{"compound": "CaRu₄B₄ (calcium ruthenium boride)", "space_group": "P4₂/n, #86", "method": "r2SCAN meta-GGA", "worst-axis ρ0λ [×10⁻¹⁶ Ω m²]": 22.0}